Formula & Symmetry & Case & Theory & Remark & Net moment [μB per atom] \\
\hline
Cu1 Ni1 & R$\bar{3}$m, #166 & - & DFT-LDA & - & 0.2 \\
O1 S1 U1 & P4/nmm, #129 & - & HSE06 hybrid DFT & - & 0.7 \\
Ca2 F8 Rh1 & C2/m, #12 & - & DFT-LDA & doubtful: the smearing may have much effect on the result & 0.1 \\
(11$\bar{2}$0)-oriented C1 Cr1 Ga1 Ta1 surface & P$\bar{3}$m1, #164 & d$_{slab}$ = 6.0 Å & HSE06 hybrid DFT & - & 0.7 \\